1. Al2SrTe4 (I422): HSE06 calculated E_gap 2.2 eV
2. HgP2 (P43212): HSE06 calculated E_gap 1.9 eV
3. Ga2CuPdBa (P4/nmm), (110) slab, 4.4 Å slab: HSE06 calculated E_gap 0.0 eV
4. PtPdMnO6 (P312): LDA+U calculated E_gap 0.9 eV